Computed values

Task: estimate the r²SCAN+rVV10 result for Sn_4 cluster on the clean NiAl(110) surface (minimum-energy surface-parallel geometry).
Answer: r_min(Sn-Sn) within the cluster 3.15 Å, distance to the nearest surface Ni atom 2.62 Å, overall charge state of the cluster from Bader charge analysis 0.27 e, Hirshfeld-partitioned net spin moment on the supported cluster 0.0 Bohr magnetons and energy to detach the cluster from the support with its shape held frozen (positive if bound) 9.95 eV

Q: What does r²SCAN+rVV10 give for tin cluster containing 6 atoms, supported on silver(111) (minimum-energy surface-parallel geometry)?
A: The r_min(Sn-Sn) within the cluster is 2.97 Å, the distance to the nearest surface Ag atom is 2.85 Å, the overall charge state of the cluster from Bader charge analysis is 0.98 e, the Hirshfeld-partitioned net spin moment on the supported cluster is 0.0 Bohr magnetons and the energy to detach the cluster from the support with its shape held frozen (positive if bound) is 8.09 eV.